DFT results

F-covered monoclinic HfO₂(1̄11), 18.3 F atoms/nm², top Hf atom (originally bonded to 6 F; already out on the surface, 6.3 Å from its lattice site) carrying 2 PMe3, reconstructed surface, 1.31 nm² cell | r2SCAN+rVV10 (remark: a state may be metastable; the surface has many rebuilt forms, and lower ones may exist; the surface is metastable, as it has a lower form) | Bader atomic charge of Hf: 2.69 e | total net charge on the ligands (Bader): 0.46 e | distance the Hf atom is displaced outwards: -0.09 Å | smallest bond length linking the hafnium atom to the surface: 2.12 Å | number of unbroken bonds between the Hf atom and the surface: 3
pristine (11̄02) facet of α-Al₂O₃, etch step *OH + *OH → *O + H2O(g) (H2O forming from OH and a neighbouring OH; once the site has reacted with 2 HBr), in-plane cell area of 1.22 nm² | transition-state theory on RPBE//r2SCAN+rVV10 (remark: not checked against measurements; the initial surface may have a lower form; the products lie above the transition state) | log10 rate constant for passage through the transition state (s⁻¹, T = 25 °C): -6.5 | log10 rate constant for passage through the transition state (s⁻¹, T = 250 °C): 2.1 | log10 rate constant for passage through the transition state (s⁻¹, T = 600 °C): 6.7